At the r2SCAN meta-GGA level, K$_2$CrO$_2$ in P$\bar{3}$m1, no. 164 (remark: without LO-TO splitting) shows a highest zone-center phonon of 565 cm-1.
At the DFT (PBEsol) level, LiLa2AuO2Se2 in P-4m2 (+2.4% biaxial strain in the (001) plane) (remark: without LO-TO splitting) shows a highest zone-center phonon of 415 cm-1.
At the r2SCAN meta-GGA level, CsKH2I4 in I422 (remark: without LO-TO splitting) shows a highest zone-center phonon of 756 cm-1.
At the WC level, ordered Cd$_{0.75}$Zn$_{0.25}$O in P$\bar{4}$3m, no. 215 (under biaxial strain of +1% in the (110) plane) (remark: without LO-TO splitting) shows a highest zone-center phonon of 504 cm-1.
At the SevenNet-0 (machine-learned potential) level, AgZn2BO4 in I-42m (remark: without LO-TO splitting) shows a highest zone-center phonon of 824 cm-1.
At the HSE06 hybrid DFT level, Nb2PtAl3 in Cmmm (+2% biaxial strain in the (001) plane) (remark: without LO-TO splitting) shows a highest zone-center phonon of 348 cm-1.
According to rVV10, HfTiSe2Te2 in Pm (+1% biaxial strain in the (100) plane) (remark: without LO-TO splitting) has a highest zone-center phonon of 245 cm-1.
At the HSE06 hybrid DFT level, SrMgAu$_2$In$_2$ in P$\bar{3}$m1, no. 164 (remark: without LO-TO splitting) shows a highest zone-center phonon of 186 cm-1.
According to EAM (force field), CoPt$_2$Pd$_2$ in I4mm, no. 107 (remark: without LO-TO splitting) has a highest zone-center phonon of 243 cm-1.
According to r2SCAN meta-GGA, Zr$_2$CoIr$_3$In$_2$ in C222, no. 21 (under biaxial strain of +1% in the (010) plane) (remark: without LO-TO splitting) has a highest zone-center phonon of 246 cm-1.
According to r2SCAN+D3(BJ), ZrTeSe$_2$S$_2$ in P$\bar{1}$, no. 2 (remark: without LO-TO splitting) has a highest zone-center phonon of 299 cm-1.
At the HSE06 hybrid DFT level, TaAgAl in Imma, no. 74 (remark: without LO-TO splitting) shows a highest zone-center phonon of 467 cm-1.